Formula & Symmetry & System & Method & Remark & Result \\
\hline
OH-terminated a-MoO$_{3}$ (4.1 OH/nm²) as a model for molybdenum native oxide & - & full inhibitor layer of (dimethylamino)trimethylsilane (bound by SiMe3(NMe2) + H* → SiC3H9* + C2H7N), 1.46 nm² cell, 2.7 molecules per nm² & r2SCAN+rVV10 & one patch of a glass that a learned potential made & average Si-O bond length to the surface 1.69 Å; mean Bader (QTAIM) charge of a molecule's largest adsorbed fragment 0.90 e; Δμ per cell vs. the uninhibited surface (positive for positive end outward) 1.21 e Å \\
diamond cubic Si & Fd-3m & B on Si's site next to N on Si's site, charge -1, spin 1/2, about C3v symmetry, nucleus: B with 3 Si at 2.01 Å, part of the defect and with the most spin & r2SCAN on HSE06 geometries & sensitive to the k-mesh; in a test radical the isotropic part was over 25% off the all-electron value & ¹¹B isotropic HFCC 68.4 MHz; ¹¹B anisotropic hyperfine constant b (A∥ = a + 2b) 20.9 MHz \\
surface reaction CH$_{2}$CH* → CH$_{2}$C* + H* on the Si-terminated IrSi(011) surface (axes b < a < c) & - & - & harmonic transition-state theory on RPBE//rev-vdW-DF2 & - & log10 k$_{f}$(200 °C) in s⁻¹ -1.0; log10 k$_{f}$(300 °C) in s⁻¹ 1.6; log10 k$_{f}$(400 °C) in s⁻¹ 3.4; log10 of the site-normalized backward rate constant in s⁻¹ at unit coverages, 300 °C 4.2 \\
gaseous In(NH3)⁺ & - & singlet, cation of: ammineindium & ωB97X-D3(BJ) & - & Hirshfeld charge on In 0.73 e; Hirshfeld charge of the ammine ligand 0.27 e \\
gaseous AlCl3(C2H4) & - & name: trichloro(ethylene)aluminium & binary-encounter-Bethe (BEB) theory on Hartree-Fock orbitals with an ωB97M-V threshold & not checked against measurements & total electron-impact ionization cross section Q$_{ion}$(12 eV) 0.0860 Å²; total electron-impact ionization cross section Q$_{ion}$(15 eV) 1.75 Å²; total electron-impact ionization cross section Q$_{ion}$(20 eV) 5.68 Å²; total electron-impact ionization cross section Q$_{ion}$(30 eV) 11.1 Å²; total electron-impact ionization cross section Q$_{ion}$(50 eV) 15.5 Å²; total electron-impact ionization cross section Q$_{ion}$(70 eV) 16.3 Å² \\
amorphous SiO2 with 4.1 OH per nm² & - & full inhibitor layer of trichloro(propyl)silane (bound by Si(nPr)Cl3 + H* → SiC3H7Cl2* + HCl), 1.45 nm² cell, 2.8 molecules per nm² & r2SCAN+rVV10 & this method missed its lab check on layers' densities and losses; one patch of a glass that a learned potential made; the slab has a lower form; this layer may not form & mean reaction energy per molecule -0.49 eV; ΔE$_{r}$ of re-attaching the weakest-held molecule -0.42 eV \\
an isolated pair of neutral Ca and Xe atoms & - & lowest electronic state found & scalar-relativistic r2SCAN & - & highest occupied orbital eigenvalue ε$_{H}$ at 3.25 Å -3.36 eV; highest occupied orbital eigenvalue ε$_{H}$ at 3.5 Å -3.48 eV; highest occupied orbital eigenvalue ε$_{H}$ at 3.75 Å -3.58 eV; highest occupied orbital eigenvalue ε$_{H}$ at 4 Å -3.66 eV; highest occupied orbital eigenvalue ε$_{H}$ at 4.4 Å -3.75 eV \\
reaction Ti(C6H6)* → Ti(cyclo[CCHCHCHCHCH])* + H* on Al-terminated γ-TiAl(110) & - & - & harmonic transition-state theory on RPBE//rev-vdW-DF2 & - & log10 of the site-normalized backward rate constant in s⁻¹ at unit coverages, 300 °C 1.2 \\
a-HfO$_{2}$ (6.7 OH/nm²) & - & dimethylbis(methylcyclopentadienyl)hafnium adsorbed on a full inhibitor layer of bis(dimethylamino)dimethylsilane (bound by SiMe2(NMe2)2 + H* → SiC4H12N* + C2H7N; 1.7 per nm²), less one molecule per cell,, 1.19 nm² cell, gas at 10 Pa & transition-state theory on r2SCAN+rVV10 & not checked against measurements; one patch of a glass that a learned potential made; with estimated vibrations & log10(equilibrium coverage) of the molecularly adsorbed species at 250 °C, as a fraction of sites and with reactions neglected -2.7 \\
reaction Mo(N(CH3)2)3(NH3)* → Mo(N(CH3)2)2(NH3)* + N(CH3)2* on Mo/N-terminated β-Mo2N(001) & - & - & rev-vdW-DF2 & this method puts whole depositions too far uphill & surface reaction energy ΔE, each adsorbate in its own cell -0.90 eV \\
clean Ge(001)-2×1 & - & reaction Al (second layer) + Ge (top layer) → Al (top layer) + Ge (second layer) (direct exchange between the top two layers; the two bonded atoms swap places directly, with no adatom or vacancy to help), 2.56 nm² cell & rev-vdW-DF2//r2SCAN+rVV10 & not checked against measurements; its electronic state is in doubt & reaction barrier 0.88 eV; reverse activation energy 1.20 eV \\
SiHCl$_{2}$* → SiHCl* + Cl* on Ir(111) & - & - & rev-vdW-DF2 & not checked against measurements & surface reaction energy ΔE, each adsorbate in its own cell -0.45 eV \\
the reaction Ru(OH)F4* → RuF4* + OH* on Ru(0001) & - & - & r2SCAN+rVV10//rev-vdW-DF2 & the same calculation in rev-vdW-DF2 missed its lab check & reaction barrier measured from the adsorbed reactant 0.42 eV \\
reaction Ir(cyclo[CH2CH2CHCHCH2CHCHCH])(EtCp)* → Ir(EtCp)* + cyclo[CH2CH2CHCHCH2CHCHCH]* on Al/Ir-terminated IrAl(110) & - & - & r2SCAN+rVV10//rev-vdW-DF2 & the same calculation in rev-vdW-DF2 missed its lab check & reaction barrier measured from the adsorbed reactant 0.85 eV \\
cesium copper selenide Cs$_{3}$Cu$_{8}$Se$_{6}$ & C2/m, monoclinic & r2SCAN structure, axes b < c < a & HSE06 & - & resistivity-mean free path product ρλ in the constant-λ approximation (from the orientationally averaged conductivity) 58.3 ×10⁻¹⁶ Ω m² \\
gallium nitride GaN & - & H–vacancy defect pair ($\mathrm{H_{i}}$–$\mathrm{V_{Ga}}$), charge -2 & r2SCAN & such values missed their lab check & N 1s XPS binding energy shift from the pristine host (initial-state approximation, one atom 1.5 Å away from the defect center) -0.50 eV; ΔE$_{B}$(N 1s) relative to the perfect crystal (initial state, mean of 3 atoms 2.3 Å from the defect centre) -2.11 eV; N 1s XPS binding energy shift from the pristine host (initial-state approximation, one atom 3.1 Å away from the defect center) -0.75 eV \\